With r2SCAN meta-GGA, we obtain for Al in the Σ5 (001) twist grain boundary of BCC Mo (0.99 nm² per solute atom) (remark: this method missed its lab check) a ΔE_seg for the most stable segregation site, bulk Mo substitutional reference (negative = attractive) of -0.29 eV.
Calculations on ruthenium at the coincidence-lattice interface between the (110) face of Mo and the (001) face of TiN (most compressed Mo site substituted (one solute per 0.84 nm²), 12:10 commensurate cells, misorientation 26.2°, TiN strains -1.9% and -4.1%) with r2SCAN meta-GGA (remark: not checked against measurements; an idealized interface, with no sites tried inside the TiN) yield an impurity segregation energy with respect to the substitutional position in bulk Mo (negative = attractive) of -0.49 eV.